Simulation summary

Within one-shot HSE06 on r2SCAN+rVV10 orbitals and geometries, a vacuum-separated Hf0.5Zr0.5O2 (001) slab containing 6 cation planes and constructed from the non-centrosymmetric orthorhombic structure (space group Pca2_1) (P ∥ c, Hf/Zr layer-ordered, 1×2 supercell, passivated by 2 OH⁻ on the +P face and 2 H⁺ on the −P face, 1 Ba_Hf + 1 V_O per 53 Å², dopants in the central layers) (remark: not checked against measurements; includes a rearrangement of a face) is found to have a solution energy (taking up rock-salt BaO and giving off monoclinic HfO2) of 0.286 eV per Ba.